DFT results

When the reaction O-H* + acetone → O-(acetone·H)* on amorphous HfO₂ with 6.7 OH per 100 Å² of surface (1.19 nm² surface unit cell, gas-phase pressure of 10 Pa) is calculated with transition-state theory on r2SCAN+rVV10 (remark: this method missed its lab check on sticking probabilities; a lower path may exist; one patch of a glass that a learned potential made; with estimated vibrations), the log10 of the prefactor of the reaction from the adsorbed state in s⁻¹ (250 °C) is 11.2 and the log10 of the rate constant of the reaction from the adsorbed state in s⁻¹ (250 °C) is 3.0.